Calculated properties

formula; space group; case; functional; remark; result
ordered Ba₃Si₀.₅Ge₀.₅O; I-42m, No. 121; -; PBEsol; doubtful: the cell and its end members may not have kept one structure; energy relative to the composition-weighted average of Ba₃GeO and Ba₃SiO in their I4/mcm forms 0.048 meV atom⁻¹
RuCuO₄ (ruthenium copper oxide); Pnc2, No. 30; titanium dopant on a ruthenium site (Ti_Ru), 1/4 substitution; r²SCAN+rVV10; -; largest atomic spin magnetic moment 1.134 Bohr magnetons
intermetallic Pd₃Au; I4/mmm, No. 139; neutral palladium vacancy (V_Pd) (site 1 of 2), supercell size: 32 atoms, chemical potential limit: Au-rich; HSE06; doubtful: it includes the strain energy of another functional's geometry; E_f 0.97 eV
Nb2FeGa3; P63/mmc; (10-10) surface, 13.1 Å film; SOGGA; -; magnetic moment per atom 0.09 μ_B/atom
GaNbO₄ (gallium niobium oxide); I4₁md, No. 109; (110) face, film thickness 7.0 Å; r²SCAN+rVV10; -; specific surface energy 1.24 J/m2
ScInSnF6; P3; sheet, 1 layer; HSE12s; doubtful; electron affinity χ 3.36 eV
Zn6Te5Se; I222; -; r²SCAN; -; "harmonic mean of the directional hole effective masses 0.336 m_0; median photon energy hν for optical transitions 4.008 eV; energy relative to the composition-weighted average of ZnTe and ZnSe in their P6422 forms 10.09 meV atom⁻¹"
intermetallic BaMgGa; P4/nmm, No. 129; tin dopant on a gallium site (Sn_Ga), 1/8 substitution; PBEsol; -; DOS within ~0.4 eV of EF 0.703 states/eV per atom
Ge; P4₂/mnm, No. 136; (101) face, slab thickness 9.7 Å, H-passivated; HSE06; -; "film thickness t between the outermost non-hydrogen atom centers 7.595 Å; closest contact distance among atoms other than hydrogen 2.439 Å"
In₂GaAl₃N₆ (indium gallium aluminum nitride); R3, No. 146; sulfur dopant on a nitrogen site (S_N) (site 2 of 4), 1/24 substitution; TASK; -; "computed largest spacing between adjacent energy levels near the Fermi level 2.485 eV; computed HOMO-LUMO gap 0.000 eV"
intermetallic Hf₅IrGa₂; Fmmm, No. 69; neutral gallium vacancy (V_Ga), 32-atom supercell, referenced to the pure elements; r²SCAN; -; E_f 2.31 eV
intermetallic Pd₂AgZn; P4/mmm, No. 123; -; PBEsol; -; "second-order elastic constant C33 180.6 GPa; second-order elastic constant C44 88.01 GPa; Poisson's ratio (Hill) 0.356"
intermetallic BaAl₂Sn₂; P4/nmm, No. 129; -; r²SCAN+SOC; -; formation energy -0.35 eV per atom
Pd₃InAs (palladium indium arsenide); P1, No. 1; neutral palladium vacancy (V_Pd) (site 6 of 6), 30 atoms/cell; optB88-vdW; -; DOS within ~0.4 eV of EF 0.414 states/eV per atom
V2NiCu; P4/mmm; -; LDA; -; computed E_gap 0.00 eV
TiNb3C2As2; P3m1; Ag substituting for Ti, 1 in 4; r²SCAN+rVV10; -; ΔE_sub 5.27 eV